Simulation summary

ScAsSe₂Te, two-dimensional crystal by PBE (remark: doubtful) => electron affinity 4.22 eV